When hexagonal AlZr<sub>6</sub>Sn in P-6m2 is calculated with r2SCAN, the resistivity at 300 K is 70.7 μΩ cm.